With rev-vdW-DF2, we obtain for an antiparallel bilayer of HfS2 on H-MoTe2 in AbA BaC stacking (sites lettered from the bottom, anions in capitals, strained to a common lattice) (remark: not checked against measurements; rough, as the gap is nearly or fully closed) an electrostatic potential step Δφ across the slab (vacuum above minus below) of -282.6 mV, an interlayer C-mode frequency (rigid-layer approximation) of 12.5 cm⁻¹ and an interlayer breathing mode frequency in the rigid-layer approximation of 28.5 cm⁻¹.
Calculations on Fe on Ta(110) in pseudomorphic registry with r2SCAN+rVV10 yield a lattice misfit of the film to the substrate, relative to the film's own bcc (110) (positive = film under tensile strain) of 15.4 %.
With r2SCAN+rVV10, we obtain for tetragonal (P4mm) PbTiO<sub>3</sub>(001) sandwiched between SrO-terminated SrRuO<sub>3</sub>(001) electrodes under short-circuit conditions (TiO<sub>2</sub>-terminated film of 21 cation planes, cubic perovskite SrRuO<sub>3</sub> electrodes coherently strained to the film, sharp interfaces, monodomain) (remark: not checked against measurements; carriers spilled into the film in r2SCAN+rVV10, so barriers and fields reflect a pinned band edge, not the interface) a fraction of the bulk out-of-plane polarization retained at the center of the film of 58 %.
With HSE06-D3(BJ)//r2SCAN+rVV10, we obtain for the reaction In(CH3)2* → InCH3* + CH3* (decomposition of an adsorbed fragment; the group's CH3 moves to a surface Ga atom that is three or more bonds from its site, and its In atom bonds to a surface N atom that is two bonds from its site) at two bonded surface atoms (Ga-H and N-In(CH3)2) on otherwise clean GaN(10-10) surface (periodic surface cell, 1.32 nm²) (remark: r2SCAN+rVV10 missed its lab check on barriers; the surface rearranged as it relaxed) an activation energy barrier (E<sub>a</sub>) of 0.13 eV and a barrier for the reverse reaction of 0.37 eV.